DFT results

Within r2SCAN+rVV10, CoSCl (Pmmn) is found to have a mean atomic volume of 18 Å3/atom.

B2 VRu (Pm-3m) (ISPIN = 1) was studied in r2SCAN+rVV10, where its formation energy equals -0.3 eV/atom.

Within r2SCAN+rVV10, the molybdenum selenide MoSe3 (P21/m) is found to have a total magnetic moment per atom of 0.0 Bohr magnetons per atom.

Ca2GaGeN (P21/m) was studied in r2SCAN meta-GGA, where its formation energy equals -0.8 eV/atom.

Bi(C2O4)F (C2/m) was studied in r2SCAN, of the electrons alone, at long wavelengths, where its index of refraction (n) equals 1.780 and its birefringence equals 0.490.

LaBO3 (Pnma) was studied in r2SCAN+rVV10, where its formation energy equals -3.4 eV/atom.

Within HSE06 hybrid DFT, the silver mercury gallium selenide Ag3Hg2Ga3Se8 (P2) is found to have a theoretical Eg (direct) of 1.51 eV.

ThBe2H3 (P-3m1) was studied in r2SCAN meta-GGA, where its mean atomic volume equals 10 Å3/atom.

the silver indium aluminum telluride Ag2InAlTe4 (I-4) was studied in r2SCAN+rVV10, where its total magnetic moment per atom equals 0.0 Bohr magnetons per atom.

the barium palladium antimonide BaPdSb (P-6m2) was studied in r2SCAN+rVV10, where its mean atomic volume equals 30 Å3/atom.

Within r2SCAN+rVV10, the rubidium tantalum oxide Rb3TaO4 (P-1) is found to have a lowest zone-centre optical mode frequency of 30 cm-1 and a highest zone-centre vibrational frequency including the LO shift of 851 cm-1.

CuMg2I2Br3 (P21/m) was studied in r2SCAN+rVV10, where its me* equals 0.32 m0.

Within r2SCAN meta-GGA, the samarium tantalum oxide SmTaO4 (P21/c) is found to have a ρ_calc of 8.48 g cm⁻³ and an energy relative to the most stable decomposition products of 20 meV/atom. In the lab, SmTaO4 (C2/c) shows a density of 8.55 g/cm³ (X-ray diffraction).

the cesium bismuth bromide Cs3Bi2Br9 (P-3m1) was studied in HSE06 hybrid DFT, where its theoretical Eg (direct) equals 3.15 eV. In experiments on it, the band gap is 2.5 eV.

Within HSE06 hybrid DFT, praseodymium gallium garnet (Pr3Ga5O12) (remark: 4f levels left out) is found to have a theoretical energy gap of 4.9 eV.

the silver lead zinc sulfide Ag2PbZnS4 (I-4) was studied in r2SCAN+rVV10, where its formation energy equals -0.3 eV/atom.

Within r2SCAN meta-GGA, the calcium beryllium fluoride CaBeF4 (I41/amd) is found to have a total magnetic moment per atom of 0.0 Bohr magnetons per atom.

the beryllium vanadium oxide BeV2O6 (C2) was studied in r2SCAN+rVV10, where its Brillouin figure (n⁷p²/ρv)_max equals 1566.2 10⁻⁹ m² s/kg.

Within r2SCAN+rVV10, the sodium strontium zinc antimonide Na2SrZnSb2 (Pmc21) is found to have a static dielectric constant κ of 20.

Within r2SCAN+rVV10, Si7AsH7 (Pm) is found to have a formation energy of 0.0 eV/atom.

Within Boltzmann equation in PET-MAD, on a structure that the potential relaxed and DFT didn't, CaZnAsF (P4/nmm) (temperature: 300) is found to have a coherence (tunnelling) conductivity normalised to total κL at room temperature (BTE, MLIP force constants) of 7 %, a fraction of the scattering of heat-carrying phonons arising from four-phonon (4ph) processes at room temperature in a Boltzmann transport calculation with a machine learning interatomic potential (MLIP) of 10 % and a MFP below which phonons contribute 50% of κ_lat at room temperature (ML potential, BTE) of 8.7 nm.

Within r2SCAN+rVV10, the yttrium palladium telluride Y2PdTe6 (C2/m) is found to have a transport spin polarization (negative if minority spins dominate) of 0.0 %, an rms Fermi velocity of 3.61 10⁵ m/s, a ħω_p (minimum over directions) of 1.11 eV, an electron mean free path–resistivity product λρ_0 of 84.0 10⁻¹⁶ Ω m², a ρλ along the best axis of 64.5 10⁻¹⁶ Ω m² and a ρλ figure of merit along the least favorable axis of 111.7 10⁻¹⁶ Ω m².

BaAlGeF (P3m1) was studied in an independent-particle absorption spectrum (r2SCAN+rVV10, shifted to HSE06's gap), where its birefringence Δn at 589 nm equals 1.876, its RI at 589 nm equals 4.27 and its theoretical optical absorption edge minus bandgap equals 0.82 eV.

the sodium thallium bismuth sulfide NaTlBi2S4 (P2/m) was studied in r2SCAN+rVV10, where its formation energy equals -0.7 eV/atom.

BiSc(BO3)2 (R-3) was studied in HSE06 hybrid DFT, where its theoretical Eg (direct) equals 5.31 eV.

Ba2NF (R-3m) was studied in r2SCAN+rVV10, where its total magnetic moment per atom equals 0.0 Bohr magnetons per atom.

Within optB86b-vdW, Zr2HIBr5 (Amm2) (species: H2, start: crystal) (remark: the crystal is unstable) is found to have a mean reaction energy for full H2 release of -0.54 eV per molecule.

Within r2SCAN meta-GGA, the yttrium copper silicide YCuSi (P63/mmc) is found to have a formation energy of -0.7 eV/atom.

the strontium palladium titanium oxide Sr2PdTiO6 (C2/m) was studied in r2SCAN meta-GGA (remark: without LO-TO splitting), where its top zone-centre optical mode equals 783 cm-1.

Within r2SCAN with independent particles and HSE06's gap, at long wavelengths, TlAsF6 (R-3) (gap: HSE06, wavelength: 589, thickness: 500) is found to have an independent-particle refractive index in the long-wavelength limit of 1.58 and an independent-particle birefringence Δn in the long-wavelength limit of 0.009.

TlSeH (I4/m) was studied in r2SCAN meta-GGA, where its mean atomic volume equals 23 Å3/atom.

Li3YBi2Se2S4 (C2/m) was studied in r2SCAN+D4, where its formation energy equals -1.3 eV/atom.